With PBEsol ΔSCF on r²SCAN+rVV10 geometries, we obtain for a C atom (in C4H8O; bonded to 2 H and 2 C; one of 2 alike) of reacted butanal (inserted into a surface Si-Si bond) on chlorine-passivated Si(100)-2×1 surface with a single Cl on every dimer atom (surface coverage 0.85 nm⁻²) (remark: not checked against measurements; other products may be lower) a core-level C 1s binding-energy shift (relative to C bonded to 2 H and 2 C in gaseous butanal, a mean over 2 such atoms) of -1.31 eV.
Calculations on a C atom (in C5H15N2Si; bonded to 3 H and N; one of 4 alike) of the adsorbed product of the step O-H* + SiMe2(NMe2)2 → O-SiMe(NMe2)2* + CH4 on OH-terminated α-cristobalite SiO$_{2}$(101) bearing 4.9 single Si–OH groups per square nanometer (surface coverage 0.61 nm⁻²) with HSE06 ΔSCF on r²SCAN+rVV10 geometries (remark: not checked against measurements; the product may have lower forms) yield a C 1s core-electron binding energy shift (ΔCEBE) from C with 3 H and one N as bonded neighbors in an isolated Me2Si(NMe2)2 molecule of 0.07 eV.